First-principles data

Formula & Symmetry & Functional & Remark & Formation energy [eV/atom] \\
\hline
orthorhombic AgNa$_{2}$Cl$_{3}$ & Immm & LDA & doubtful: it includes the strain energy of another functional's geometry & -1.46 \\